Simulation summary

cubic titanium (space group Im-3m, cubic)
functional: PBE
density of states N(E) averaged over approximately EF ± 0.2 eV: 2.316 states/eV per atom
mean carrier speed at the Fermi energy: 2.934 10⁵ m/s

C40 tantalum disilicide (space group P6₄22, hexagonal)
functional: r²SCAN
density of states N(E) averaged over approximately EF ± 0.2 eV: 0.314 states/eV per atom

IrSn4 (space group Ccce), -1.5% biaxial strain in the (001) plane
functional: r2SCAN+SOC
remark: doubtful
density of states N(E) averaged over approximately EF ± 0.2 eV: 0.394 states/eV per atom

MnAu (space group Pm-3m)
functional: PBEsol
remark: not the ground state
density of states N(E) averaged over approximately EF ± 0.2 eV: 0.609 states/eV per atom
mean carrier speed at the Fermi energy: 6.236 10⁵ m/s
spin polarisation in the vicinity of the Fermi level: -48.69 %
maximum local spin moment: 3.830 μ_B
measured: MnAu (body-centred tetragonal, c/a < 1, P4/mmm): ordered moment 4.2 μB (for Mn)

LaRh2As2 (space group P4/nmm), +1.5% biaxial strain in the (001) plane
functional: LAK
density of states N(E) averaged over approximately EF ± 0.2 eV: 0.691 states/eV per atom

orthorhombic IrRu₅MoW (space group Amm2, orthorhombic), +1.2% shear strain between [100] and [001]
functional: MS2
density of states N(E) averaged over approximately EF ± 0.2 eV: 0.784 states/eV per atom
elastic strain energy: 1.249 meV/atom
shear stress component: 2.396 GPa

orthorhombic ordered Zr₀.₅Ti₀.₅Ge (space group Pmmn, orthorhombic)
functional: optB88-vdW
density of states N(E) averaged over approximately EF ± 0.2 eV: 0.421 states/eV per atom

Sn2Pb7Si (space group R3m)
functional: PBE
density of states N(E) averaged over approximately EF ± 0.2 eV: 0.281 states/eV per atom
shear modulus (VRH average): 12.75 GPa
E_Hill: 33.40 GPa
C11: 48.13 GPa
C12: 20.68 GPa
C13: 18.41 GPa

tetragonal Ni₂SeO (space group P4/mmm, tetragonal), at 7.5 GPa
functional: revPBE
density of states N(E) averaged over approximately EF ± 0.2 eV: 0.797 states/eV per atom
mean carrier speed at the Fermi energy: 4.506 10⁵ m/s
spin polarisation in the vicinity of the Fermi level: -14.34 %
maximum local spin moment: 0.770 μ_B

cubic double perovskite OsCaBa₂O₆, at 6 GPa
functional: TPSS
density of states N(E) averaged over approximately EF ± 0.2 eV: 0.453 states/eV per atom
spin polarisation in the vicinity of the Fermi level: 85.82 %
maximum local spin moment: 1.294 μ_B

cubic AlAg₂Li (space group Fm-3m, cubic)
functional: r2SCAN+D3(BJ)
density of states N(E) averaged over approximately EF ± 0.2 eV: 0.253 states/eV per atom
mean carrier speed at the Fermi energy: 12.86 10⁵ m/s

tetragonal Ga₄Na (space group I4/mmm, tetragonal), -3.6% biaxial strain in the (001) plane
functional: PBE+D3(BJ)
density of states N(E) averaged over approximately EF ± 0.2 eV: 0.187 states/eV per atom
elastic strain energy: 18.37 meV/atom
average in-plane stress (tensile positive): -4.315 GPa

trigonal Nb₂Mo₂CN₃ (space group P3m1, trigonal)
functional: TPSS
density of states N(E) averaged over approximately EF ± 0.2 eV: 0.326 states/eV per atom

orthorhombic CoFeB₂ (space group Amm2, orthorhombic)
functional: PBEsol
density of states N(E) averaged over approximately EF ± 0.2 eV: 0.641 states/eV per atom
mean carrier speed at the Fermi energy: 2.033 10⁵ m/s
spin polarisation in the vicinity of the Fermi level: -28.91 %
maximum local spin moment: 0.851 μ_B

trigonal AlGa₂N₂As (space group P3m1, trigonal), +3.6% uniaxial strain along [11-20]
functional: r²SCAN
density of states N(E) averaged over approximately EF ± 0.2 eV: 0.127 states/eV per atom

CsCl-type HgCa
functional: RPBE
remark: doubtful
density of states N(E) averaged over approximately EF ± 0.2 eV: 0.679 states/eV per atom
mean carrier speed at the Fermi energy: 6.941 10⁵ m/s

monoclinic ordered W₀.₂₅Mo₀.₇₅ (space group P2/m, monoclinic)
functional: PBE
density of states N(E) averaged over approximately EF ± 0.2 eV: 0.568 states/eV per atom
mean carrier speed at the Fermi energy: 7.173 10⁵ m/s

rhombohedral Ta₃Hf₂N₅ (space group R-3m, rhombohedral)
functional: PBEsol
remark: doubtful
density of states N(E) averaged over approximately EF ± 0.2 eV: 0.361 states/eV per atom

cubic AgW (space group Pm-3m, cubic)
functional: PBEsol
density of states N(E) averaged over approximately EF ± 0.2 eV: 1.231 states/eV per atom
mean carrier speed at the Fermi energy: 3.867 10⁵ m/s
total energy with respect to the Cmmm structure: 507.3 meV/atom

orthorhombic Mo₂WNi (space group Cmm2, orthorhombic), -0.8% uniaxial strain along [100]
functional: r²SCAN
density of states N(E) averaged over approximately EF ± 0.2 eV: 0.724 states/eV per atom
mean carrier speed at the Fermi energy: 4.808 10⁵ m/s

MoNbS₄, sheet, -2% biaxial strain in its plane
functional: PBE
density of states N(E) averaged over approximately EF ± 0.2 eV: 0.529 states/eV per atom
elastic strain energy: 12.30 meV/atom
mean normal membrane stress (tension positive): -3.139 N/m

monoclinic PbAu₂Na₂Ge (space group Cm, monoclinic), +3% biaxial strain in the (001) plane
functional: PBE+D3(BJ)
density of states N(E) averaged over approximately EF ± 0.2 eV: 0.279 states/eV per atom

hexagonal CoMoSi (space group P-62m, hexagonal), +1.5% uniaxial strain along [11-20]
functional: PW91
density of states N(E) averaged over approximately EF ± 0.2 eV: 1.095 states/eV per atom

tetragonal VBaO₂S (space group P4/mmm, tetragonal)
functional: RPBE
density of states N(E) averaged over approximately EF ± 0.2 eV: 0.411 states/eV per atom
spin polarisation in the vicinity of the Fermi level: 97.22 %
maximum local spin moment: 1.088 μ_B

rock-salt LaSb (space group Fm-3m), +1.5% biaxial strain in the (001) plane, other dimensions held
functional: r²SCAN
remark: doubtful
density of states N(E) averaged over approximately EF ± 0.2 eV: 0.061 states/eV per atom

rhombohedral titanium monosilicide (space group R-3m, rhombohedral), on the lattice of TiAl
functional: r²SCAN
density of states N(E) averaged over approximately EF ± 0.2 eV: 0.808 states/eV per atom
mean carrier speed at the Fermi energy: 4.212 10⁵ m/s

CoHgAsBr (space group P3m1)
functional: PBE
remark: doubtful
density of states N(E) averaged over approximately EF ± 0.2 eV: 0.455 states/eV per atom

tetragonal InAuSi (space group I4mm, tetragonal), on the lattice of CuInSi
functional: PBEsol
density of states N(E) averaged over approximately EF ± 0.2 eV: 0.373 states/eV per atom
mean carrier speed at the Fermi energy: 11.22 10⁵ m/s

monoclinic Al₆NbTi (space group C2/m, monoclinic), +2% biaxial strain in the (100) plane
functional: LDA
density of states N(E) averaged over approximately EF ± 0.2 eV: 0.357 states/eV per atom
elastic strain energy: 11.22 meV/atom
average in-plane stress (tensile positive): 5.726 GPa

GaBi (space group P4/mmm), on the lattice of GaSb
functional: SCAN
density of states N(E) averaged over approximately EF ± 0.2 eV: 0.397 states/eV per atom
mean carrier speed at the Fermi energy: 12.31 10⁵ m/s

CrWN2 (space group P-6m2)
functional: PBEsol
density of states N(E) averaged over approximately EF ± 0.2 eV: 0.774 states/eV per atom
mean carrier speed at the Fermi energy: 3.378 10⁵ m/s
spin polarisation in the vicinity of the Fermi level: 16.91 %
maximum local spin moment: 0.425 μ_B

PbGe3 (space group P-6m2)
functional: PBE
density of states N(E) averaged over approximately EF ± 0.2 eV: 0.169 states/eV per atom